HfPd in P4/nmm by HISS (remark: without LO-TO splitting) => highest phonon wavenumber at q = 0 (without LO–TO splitting) 162 cm⁻¹